Calculated properties

Task: estimate the rev-vdW-DF2 result for the band of the antisymmetric deformation of CH3 bonded to C (mixed with the scissor of CH2 bonded to C and N; antisymmetric deformation of CH3 bonded to N; 6 modes per cell) at the reacting site after the step O-H* + Hf(NEtMe)4 → O-Hf(NEtMe)3* + HNEtMe on amorphous SiO2 with 4.1 OH per nm² (1.5 nm² cell) (remark: not checked against measurements; one small patch, and a learned potential made the glass; the product may have lower forms).
Answer: surface-normal component of the infrared intensity per cell 18 km/mol

Task: estimate the rev-vdW-DF2 result for the band of the Si-Cl stretch of Cl bonded to Si (mixed with the Si-Si stretch of Si bonded to three Cl and Si; one mode per cell) at the reacting site after the step Si-H* + SiCl4 → Si-SiCl3* + HCl on H-terminated Si(100)-(2×1) (one H per dimer atom) (1.2 nm² cell) (remark: not checked against measurements; the product may have lower forms).
Answer: surface-normal component of the infrared intensity per cell 15 km/mol

Q: What does DFT (PBEsol) give for the band of the bend of NH bonded to two Si (3 modes per cell) at the reacting site before the step N-H* + Hf(OMe)4 → N-Hf(OMe)3* + MeOH on β-Si3N4(0001) surface terminated with 6.0 NH2 and 6.0 NH per nm² (1.5 nm² cell) (remark: not checked against measurements; rough, from few k-points)?
A: The IR intensity per cell summed over both in-plane directions is 640 km/mol.

Q: What does r2SCAN+rVV10 give for the band of the bend of SiH bonded to two Cl and Ge (the lower in wavenumber of 2 such; one mode per cell) at the reacting site after the step SiH2Cl2(g) → SiHCl2* + H* (at two bonded surface atoms (bare Ge and bare Ge)) on otherwise H-terminated Ge(110) (1.4 nm² cell) (remark: not checked against measurements; this method's intensities are noisy on Si and Ge, and weak ones by twofold or more; the product may have lower forms)?
A: The surface-normal component of the infrared intensity per cell is 63 km/mol.